Task: estimate the vdW-DF-cx result for Sn-site Al in tetragonal ScSnSe2I (I-4m2, tetragonal) (1 out of 5) (remark: doubtful).
Answer: total spin moment ms of the cell 0.487 μ_B and maximum atom-resolved spin moment 0.076 μ_B

Q: What does LDA give for a neutral Cd monovacancy in rhombohedral CdHgS2 (R3m, rhombohedral) (28-atom simulation cell) (remark: doubtful)?
A: The total spin moment ms of the cell is 0.222 μ_B and the maximum atom-resolved spin moment is 0.035 μ_B.

Q: What does r2SCAN give for a neutral Mg monovacancy (6-fold site) in trigonal Mg3P2 (magnesium phosphide) (P-3m1, trigonal) (30-atom simulation cell) (remark: doubtful: the moment doesn't fit the electron count, so bands are partly filled on this k-mesh)?
A: The total spin moment ms of the cell is 0.951 μ_B and the maximum atom-resolved spin moment is 0.049 μ_B.

Task: estimate the r2SCAN result for a neutral K monovacancy in tetragonal K2PtCl4 (potassium tetrachloroplatinate) (P4/mmm, tetragonal) (28-atom simulation cell).
Answer: total spin moment ms of the cell 1 μ_B and maximum atom-resolved spin moment 0.130 μ_B

Task: estimate the PBEsol result for a neutral Al-on-P antisite (site 1 of 8) in Ga7AlP8 (P3m1) (48-atom cell) (remark: doubtful).
Answer: total spin moment ms of the cell 0.117 μ_B and maximum atom-resolved spin moment 0.013 μ_B

Q: What does PBE+D3(BJ) give for N-site C (site 2 of 2) in β-silicon nitride (1 out of 16)?
A: The total spin moment ms of the cell is 1 μ_B and the maximum atom-resolved spin moment is 0.230 μ_B.

Q: What does PBEsol give for Si-site B (site 1 of 2) in monoclinic GeSi3O8 (C2, monoclinic) (1 out of 6)?
A: The total spin moment ms of the cell is 1 μ_B and the maximum atom-resolved spin moment is 0.200 μ_B.

Task: estimate the WC result for Se-site P in trigonal Mg3S2Se (P-3m1, trigonal) (1 out of 4) (remark: doubtful: the moment doesn't fit the electron count, so bands are partly filled on this k-mesh).
Answer: total spin moment ms of the cell 0.556 μ_B and maximum atom-resolved spin moment 0.231 μ_B

Q: What does WC give for Hf substituting for Ta in Ba2LaTaO6 (R-3) (1 in 4)?
A: The total spin moment ms of the cell is 1 μ_B and the maximum atom-resolved spin moment is 0.120 μ_B.

Q: What does HSE06 give for a neutral Bi antisite on the Se site (next to 3 Bi and 3 Sb) in monoclinic BiSb3Se3Te3 (Cm, monoclinic) (30-atom simulation cell) (remark: doubtful)?
A: The total spin moment ms of the cell is 0.497 μ_B and the maximum atom-resolved spin moment is 0.107 μ_B.

Task: estimate the r2SCAN+D3(BJ) result for Sb substituting for S (next to 3 In) in rhombohedral ZnIn2S4 (R3m) (25% Sb) (remark: doubtful).
Answer: total spin moment ms of the cell 0.306 μ_B and maximum atom-resolved spin moment 0.123 μ_B

Task: estimate the PBEsol result for a neutral native N interstitial in tetragonal GaAl3N4 (P-42m, tetragonal) ((001)-oriented, in-plane biaxial strain of -3%, supercell size 32 atoms).
Answer: total spin moment ms of the cell 1 μ_B and maximum atom-resolved spin moment 0.404 μ_B

Task: estimate the HSE06 result for Cd-site Mn in CdTe (cadmium telluride) (1 out of 16) (remark: doubtful).
Answer: total spin moment ms of the cell 5 μ_B

Q: What does PBE+D3(BJ) give for a neutral Ga antisite on the Te site in hexagonal Ga2TeSe (P-6m2, hexagonal) (32-atom simulation cell) (remark: doubtful: the moment doesn't fit the electron count, so bands are partly filled on this k-mesh)?
A: The total spin moment ms of the cell is 0.676 μ_B and the maximum atom-resolved spin moment is 0.091 μ_B.

Task: estimate the PBE+D4 result for a neutral S monovacancy in rhombohedral RbLaS2 (R-3m, rhombohedral) ((0001)-oriented, in-plane biaxial strain of -2%, supercell size 28 atoms) (remark: doubtful: the moment doesn't fit the electron count, so bands are partly filled on this k-mesh).
Answer: total spin moment ms of the cell 0.750 μ_B and maximum atom-resolved spin moment 0.173 μ_B

Q: What does PW91 give for S-site As (site 3 of 3) in a sheet of Hf4ZrS10 (As doping level: 10%) (remark: doubtful)?
A: The total spin moment ms of the cell is 0.194 μ_B and the maximum atom-resolved spin moment is 0.038 μ_B.